Calculated properties

| compound | symmetry | case | theory | remark | result | experimental value |
|---|---|---|---|---|---|---|
| SrCaZnSbAs | Cmc21 | (100) surface, ending in SrCaZnSbAs over SrCaZnSbAs | r2SCAN+rVV10 | - | tensile surface stress τ averaged over in-plane directions 0.5 N/m | - |
| AsCd₂P₃Si₂ | C2, #5 | As_P, site 4c at 0.25 0.24 0.3, in the growth that favours it most | r2SCAN with HSE06 band edges | - | E_form (E_F at midgap) 0.03 eV | - |
| BCo₃ | Pnma, #62 | dilute Sn solute | r²SCAN | it replaces Co; with a chemical potential of 0.0 eV for the replaced atom | ΔH_sol (elemental solute reference) 1.79 eV | - |
| Ca₂CoO₆Rh | P1̄, #2 | (010) slab, outermost layer half a layer of Co, subsurface O | r²SCAN | - | tensile surface stress τ averaged over in-plane directions -1.2 N/m | - |
| Nb₂O₈Sr₃ | R3̄m, #166 | (011̄2) slab, outermost layer O, subsurface SrO | r²SCAN | - | E_SS − E_V (filled surface states) 0.26 eV; unoccupied surface-state depth (E_c − E_ss) 0.37 eV; tensile surface stress τ averaged over in-plane directions 1.6 N/m | - |
| rutile O₂Sn | P4₂/mnm, #136 | (Ga_Sn–Zn_Sn) defect complex | HSE | the host may rearrange around Ga_Sn–Zn_Sn(0) | binding energy of the complex (neutral defects, positive = bound) 1.39 eV | - |
| A15 Mo3Ge | Pm-3n | (211) surface, ending in Mo over MoGe | r²SCAN | - | perpendicular relaxation of the outermost molybdenum atoms away from the slab's central plane -0.24 Å | - |
| Cu₂HgSe₂SiTe₂ | C2, #5 | V_Te | r2SCAN+rVV10 with HSE06 band edges | - | number of unpaired electrons (q = 0) 0.00; number of unpaired electrons (q = -1) 1 | - |
| Ni₃O₈ | R3̄, #148 | V_O×, site 6c at 0 0 0.09, O-rich | r2SCAN+U | - | ΔE_f without atomic relaxation 1.63 eV; net magnetic moment change Δμ 0.0 μB | - |
| Bi₄O₁₂Ti₃ | Pc, #7 | Oᵢ | HSE | further charges may be stable | (0/−2) level relative to the valence band maximum 1.99 eV; (0/−2) level's depth below the conduction band minimum 1.84 eV | - |
| NbPt₂Ti₅ | P4̄m2, #115 | (001) slab, outermost layer half a layer of Ti, subsurface Ti₂Pt | r²SCAN | - | γ_surf 2.41 J/m² | - |
| Gd3Nb0.5Sb0.5O7 | Cmcm | random alloy | r²SCAN | The cell didn't keep the structure that is given, since the atoms of one kind of site moved 0.18 Å together, so its values are those of a distorted form | mean magnitude of m_s(Gd) inside atomic spheres 6.85 μB | - |
| zinc-blende GaP | F4̄3m, #216 | S_P | HSE | - | net spin moment at charge +1 0 μB | - |
| Mo₄O₁₁Y₄ | Pbam, #55 | (010) slab, outermost layer Y, subsurface Y and 4 O, from the bulk band edges | r2SCAN+U | - | conduction band minimum below the vacuum level 0.49 eV | - |
| 8H-CSi | - | B_Si, site 2b at 1/3 2/3 0.75 | DD-RSH-CAM | further charges may be stable | (0/−1) level relative to the valence band maximum 0.76 eV; (0/−1) level's depth below the conduction band minimum 2.12 eV | CSi (4H, P63mc): defect level above the valence band = 300 meV (for B, acceptor, shallowest level), defect level above the valence band = 647 meV, or 0.647 eV (for B, acceptor, hexagonal site, photoluminescence) |
| As₄CdGe₂Mg | I4̄, #82 | V_Ge, site 2d at 0 0.5 0.75, in the growth that favours it most | r2SCAN+rVV10 with HSE06 band edges | further charges may be stable | E_f(q = +2, E_F = E_VBM) 1.74 eV; E_f(q = +1, E_F = E_VBM) 2.02 eV; E_f(q = 0, E_F = E_VBM) 1.82 eV; E_f(q = -1, E_F = E_VBM) 2.99 eV; E_f(q = -2, E_F = E_VBM) 3.95 eV; E_f(q = -3, E_F = E_VBM) 5.29 eV | - |
| alpha-quartz SiO2 | P3221 | Mg on Si's site next to S on O's site | HSE | - | binding energy of the complex ((Mg_Si-S_O)′ from Mg_Si′ + S_O×, positive = bound) 2.10 eV; binding energy of the complex ((Mg_Si-S_O)′′ from Mg_Si′′ + S_O×, positive = bound) 0.71 eV | - |
| Cu₀.₈₇₅Ni₀.₁₂₅WO₄ | P2/c, #13 | random alloy | r2SCAN+U | The cell didn't keep the structure that is given, since it was strained by 6%, so its values are those of a distorted form | mean magnitude of m_s(Cu) inside atomic spheres 0.69 μB; mean magnitude of m_s(Ni) inside atomic spheres 1.69 μB | - |
| Ca2AgFeO3Se | P4/nmm | (102) surface, ending in half a plane of O over Fe, half a plane of O and Ca | r²SCAN | - | atom-projected moment m of the Fe atoms closest to the surface 3.52 μB | - |
| In₂Pd₈Se | P4/mmm, #123 | (101) slab, outermost layer Pd, subsurface In | r²SCAN | - | work function 4.43 eV | - |
| titanite-type CaGe2O5 | C2/c | O vacancy, site 4e at 0 0.07 0.25, in the growth that favours it most | r2SCAN with HSE06 band edges | further charges may be stable | E_f(q = +2, E_F = E_VBM) -3.99 eV; E_f(q = +1, E_F = E_VBM) -1.01 eV; E_f(q = 0, E_F = E_VBM) 1.80 eV; E_f(q = -1, E_F = E_VBM) 5.94 eV; E_f(q = -2, E_F = E_VBM) 10.07 eV | - |
| MgNa₆S₄ | P6₃mc, #186 | V_Mg | HSE | further charges may be stable | (+4/+2) level relative to the valence band maximum 0.00 eV; (+4/+2) level's depth below the conduction band minimum 3.56 eV; (+2/0) level relative to the valence band maximum 1.02 eV; (+2/0) level's depth below the conduction band minimum 2.54 eV; (0/−2) level relative to the valence band maximum 1.54 eV; (0/−2) level's depth below the conduction band minimum 2.02 eV | - |
| HfPt₂Si | Cmcm, #63 | (112) slab, outermost layer PtSi, subsurface PtHf | r²SCAN | - | γ_surf 1.66 J/m² | - |
| BaP₂Ru₂ | I4/mmm, #139 | (101) slab, outermost layer P, subsurface Ru | r²SCAN | - | work function 4.21 eV | - |
| O₃SrZr | Pnma, #62 | V_Zr, in the growth that favours it most | r2SCAN with HSE06 band edges | - | E_f(q = -4, E_F = E_VBM) 13.21 eV | - |
| melilite-type Ba₂FeGe₂O₇ | - | (101) slab, outermost layer O, subsurface Ba, 2 O, Ge and FeO, from the bulk band edges | r2SCAN+U | - | conduction band minimum below the vacuum level 1.83 eV | - |
| Ir₆TaW | P6̄m2, #187 | (101̄1) slab, outermost layer WIr, subsurface 2 Ir | r²SCAN | - | work function 4.77 eV | - |
| Ag₂HgSe₄Sn | Pmn2₁, #31 | Nd_Hg, in the growth that favours it most | r2SCAN+rVV10 with HSE06 band edges | - | E_f(q = +1, E_F = E_VBM) 0.62 eV; E_f(q = 0, E_F = E_VBM) 1.05 eV | - |
| WMoSe4 | P-6m2 | Mo vacancy | HSE | - | (+1/0) level relative to the valence band maximum 0.05 eV; (+1/0) level's depth below the conduction band minimum 1.37 eV; (0/−1) level relative to the valence band maximum 0.40 eV; (0/−1) level's depth below the conduction band minimum 1.02 eV; (−1/−2) level relative to the valence band maximum 1.06 eV; (−1/−2) level's depth below the conduction band minimum 0.35 eV | - |
| AsCa₂NZn | P2₁/m, #11 | (001) slab, outermost layer Ca, subsurface As, from the bulk band edges | HSE | - | IP 2.62 eV | - |
| Lu₂O₃ | Ia3̄, #206 | V_O×, O-rich | r²SCAN | - | formation energy 7.00 eV | - |
| Al₂Ge₂O₇ | C2/c, #15 | N_O, site 8f at 0.1 0.08 0.1 | r2SCAN with HSE06 band edges | - | zero-phonon transition energy for electron capture by the q = 0 defect 2.82 eV; structural relaxation energy after a defect of charge 0 captures an electron 1.44 eV; ⟨ħω⟩ (e⁻ capture, initial q = 0) 67 meV; lower-bound Huang-Rhys factor for capture of an electron by the defect with charge 0 21.6; classical ΔE_b for nonradiative electron capture at charge 0 0.33 eV; PL peak position for radiative electron capture by the 0 charge state 1.38 eV | - |